bare AlN(10-10), N atom (in H3N2; bonded to 2 H and N, and to Al of the surface; donating an H bond to N) of the adsorbed product of the step N2H4 → NHNH2* + H* (N2H4 dissociates at a bond to H), coverage 1.08 per nm² by r2SCAN ΔSCF on r2SCAN+rVV10 geometries (remark: not checked against measurements; the product may have lower forms) => ΔEB(N 1s) relative to N coordinated by 2 H and one N in N2H4 gas -0.23 eV, initial-state N 1s CLS vs. N with 2 H and one N as nearest neighbors in N2H4 vapor 1.89 eV, core-hole screening contribution to the N 1s binding energy shift with respect to N bound to 2 H and another N in gaseous N2H4 -2.12 eV
amorphous InGaZnO4 with 6.9 OH per nm², N atom (bonded to H, C and Si) of intact adsorbed SiH2(NHtBu)2, coverage 0.43 per nm² by r2SCAN ΔSCF on r2SCAN+rVV10 geometries (remark: not checked against measurements; one small patch, and a learned potential made the glass; the surface is metastable, as it has a lower form; a bond of the surface opens) => core-level N 1s binding-energy shift (relative to N bonded to H, C and Si in gaseous SiH2(NHtBu)2) -1.12 eV, initial-state part of the N 1s shift (relative to N bonded to H, C and Si in gaseous SiH2(NHtBu)2) -0.17 eV, final-state (screening) part of the N 1s shift (relative to N bonded to H, C and Si in gaseous SiH2(NHtBu)2) -0.95 eV
bare m-HfO2(001) surface, N atom (bonded to 3 H, and to Hf of the surface; donating an H bond to O) of intact adsorbed NH3, coverage = 0.95/nm2 by PBEsol ΔSCF on r2SCAN+rVV10 geometries (remark: not checked against measurements; the surface is metastable, as it has a lower form) => N 1s core-level shift with respect to N bound to 3 H atoms in gaseous NH3 0.41 eV
wurtzite GaN, (In_Ga–Ge_Ga) defect complex, charge +1, atom: N with 1 Ge at 1.86 Å, 2 Ga at 1.97 to 1.98 Å and 1 In at 2.14 Å, 1.9 Å from the defect by r2SCAN ΔSCF (remark: such values missed their lab check) => EB(N 1s) − EB(N 1s, perfect crystal) 0.77 eV, initial-state component of the nitrogen 1s XPS chemical shift, referenced to the defect-free host 0.82 eV, screening contribution to the N 1s binding-energy shift with respect to the pristine crystal -0.05 eV
hydroxylated α-Al2O3(0001), with 15.3 bridging OH per nm², N atom (in a molecule with no bond to the surface; bonded to 2 H and C; accepting an H bond from O, donating an H bond to O) of intact adsorbed BuNH2, coverage 0.73 per nm² by HSE06 ΔSCF on r2SCAN+rVV10 geometries (remark: not checked against measurements) => core-level N 1s binding-energy shift (relative to N bonded to 2 H and C in gaseous BuNH2) -0.90 eV
SiO2 on Si3N4, N atom (bonded to 1 B at 1.49 Å and 2 Si at 1.77 Å; bonded to the added B; 5.2 Å into the amorphous Si3N4 from the interface) at a Si dangling bond (backed by three N) with B in place of the Si (charge -2; 6.6 Å into the amorphous Si3N4 from the interface) in a stack by HSE06 ΔSCF (remark: atoms' shifts narrowly missed their lab check; one small model of the interface; its carriers may lie in a trap of the stack's own) => N 1s chemical shift from the average binding energy in the bulk-like region of the amorphous Si3N4 in the absence of the defect -0.87 eV
GaN with Si3N4 films on its polar faces, N atom (bonded to 4 Ga at 1.91 to 2.00 Å; 2.3 Å from the defect's centre; 6.0 Å into the GaN from the interface at the N face (000-1) of GaN) at interstitial H (charge -1; 4.7 Å into the GaN from the interface at the N face (000-1) of GaN) in a stack by HSE06 ΔSCF (remark: atoms' shifts narrowly missed their lab check; one small model of the interface) => N 1s core-level shift relative to the same atom in the defect-free structure -0.63 eV
pristine rhodium (111) substrate, N atom (in C2H6N; bonded to 2 C, and to 2 Rh of the surface) of reacted Ta(NMe2)5 (split into C8H24N4Ta (on Rh) and C2H6N (on Rh)), coverage = 1.01/nm2 by RPBE ΔSCF on r2SCAN+rVV10 geometries (remark: not checked against measurements; other products may be lower) => core-level N 1s binding-energy shift (relative to N bonded to 2 C and Ta in gaseous Ta(NMe2)5, a mean over 5 such atoms, after adding the adsorbate-free surface's work function) 0.64 eV